AgAuF$_6$ (R$\bar{3}$)
functional: DFT (r2SCAN)
density: 5.15 g/cc
E$_{hull}$ (compound itself excluded from the hull): -1 meV atom⁻¹
atomisation energy per atom: 2.64 eV/atom

HfCu2Ga5 (I4/mmm)
functional: DFT (r2SCAN)
density: 9.05 g/cc
E$_{hull}$ (compound itself excluded from the hull): 73 meV atom⁻¹
atomisation energy per atom: 3.73 eV/atom
density of states at the Fermi energy: 0.26 per eV per atom

ErPdPt$_2$ (P4/mmm)
functional: DFT-PBE
density: 16.00 g/cc
E$_{hull}$ (compound itself excluded from the hull): -4 meV atom⁻¹
density of states at the Fermi energy: 0.75 per eV per atom

MnNi$_2$ (Pnma)
functional: DFT (r2SCAN)
density: 8.23 g/cc
atomisation energy per atom: 4.35 eV/atom
density of states at the Fermi energy: 0.563 per eV per atom

KCaBr3 (Cmcm)
functional: DFT-PBE
density: 3.14 g/cc
E$_{hull}$ (compound itself excluded from the hull): -9 meV atom⁻¹
atomisation energy per atom: 3.34 eV/atom

Co$_2$Pt (C2/c)
functional: DFT (r2SCAN)
density: 13.88 g/cc
E$_{hull}$ (compound itself excluded from the hull): 60 meV atom⁻¹
atomisation energy per atom: 5.11 eV/atom
density of states at the Fermi energy: 0.79 per eV per atom

Ba$_3$Ti$_2$O$_7$ (C2)
functional: DFT (r2SCAN)
density: 4.85 g/cc
E$_{hull}$ (compound itself excluded from the hull): 74 meV atom⁻¹
atomisation energy per atom: 6.21 eV/atom

Ba$_3$PbHfO$_6$ (R$\bar{3}$c)
functional: DFT (r2SCAN)
density: 7.56 g/cc
atomisation energy per atom: 5.77 eV/atom

Na$_2$V$_3$O$_6$ (Cm)
functional: DFT (r2SCAN)
density: 3.96 g/cc
E$_{hull}$ (compound itself excluded from the hull): 37 meV atom⁻¹
atomisation energy per atom: 5.49 eV/atom

Rb$_3$Bi$_2$Br$_9$ (P1)
functional: r2SCAN+rVV10
density: 4.61 g/cc
atomisation energy per atom: 2.83 eV/atom
experiment: Rb3Bi2Br9 (phase not stated): density 4.51 g/cm³ (single crystal)

BaZnSi (P6$_3$/mmc)
functional: DFT-PBE
density: 4.71 g/cc
E$_{hull}$ (compound itself excluded from the hull): -41 meV atom⁻¹
atomisation energy per atom: 2.91 eV/atom
density of states at the Fermi energy: 0.28 per eV per atom

CsMnTe$_2$ (C2/c)
functional: DFT-PBE
density: 4.55 g/cc
atomisation energy per atom: 2.93 eV/atom

CrTeI (Imma)
functional: r2SCAN+rVV10
density: 5.83 g/cc
atomisation energy per atom: 3.03 eV/atom
density of states at the Fermi energy: 0.348 per eV per atom

B2 MnRh
functional: r2SCAN+rVV10
density: 9.60 g/cc
atomisation energy per atom: 5.06 eV/atom
density of states at the Fermi energy: 0.74 per eV per atom

Fr$_2$RbMnO$_4$ (P2$_1$/m)
functional: r2SCAN+U
density: 5.80 g/cc
E$_{hull}$ (compound itself excluded from the hull): -5 meV atom⁻¹

DyPtAuIn (P4/nmm)
functional: DFT-PBE
density: 13.46 g/cc
E$_{hull}$ (compound itself excluded from the hull): 37 meV atom⁻¹
density of states at the Fermi energy: 0.46 per eV per atom

LuTiO$_3$Cl (C2/m)
functional: DFT-PBE
density: 5.71 g/cc
E$_{hull}$ (compound itself excluded from the hull): 0 meV atom⁻¹
atomisation energy per atom: 6.43 eV/atom

Zn$_3$Fe$_3$O$_8$ (R$\bar{3}$m)
functional: r2SCAN+U
density: 5.50 g/cc
E$_{hull}$ (compound itself excluded from the hull): 76 meV atom⁻¹
density of states at the Fermi energy: 0.46 per eV per atom

MgAl2Se4 (R-3m)
functional: DFT (r2SCAN)
density: 3.79 g/cc
E$_{hull}$ (compound itself excluded from the hull): 29 meV atom⁻¹
atomisation energy per atom: 3.85 eV/atom

TaZn4 (P4/mmm), no spin
functional: DFT (r2SCAN)
density: 9.87 g/cc
atomisation energy per atom: 2.84 eV/atom
density of states at the Fermi energy: 0.24 per eV per atom

Li2VF6 (P42/mnm)
functional: r2SCAN+U
density: 3.19 g/cc
E$_{hull}$ (compound itself excluded from the hull): -47 meV atom⁻¹

hafnium mononitride (R$\bar{3}$m)
functional: DFT (r2SCAN)
density: 13.75 g/cc
E$_{hull}$ (compound itself excluded from the hull): 33 meV atom⁻¹
atomisation energy per atom: 7.46 eV/atom
density of states at the Fermi energy: 0.31 per eV per atom
experiment: HfN (cubic, Fm-3m): density 13.7 g/cm³ (approximate), cohesive energy 7.57 eV per atom (atomization energy from thermochemical data at 298 K)

Fe2OF4 (P2/m)
functional: r2SCAN+U
density: 3.61 g/cc
E$_{hull}$ (compound itself excluded from the hull): 26 meV atom⁻¹

palladium monohydride (Fm$\bar{3}$m)
functional: DFT (r2SCAN)
density: 10.28 g/cc
E$_{hull}$ (compound itself excluded from the hull): 51 meV atom⁻¹
density of states at the Fermi energy: 0.23 per eV per atom